DFT results

compound; space group; functional; computed electronic band gap [eV]
BaHfS3; Pm-3m; HSE06; 1.44
KCu2F5; Pmc21; r2SCAN; 1.60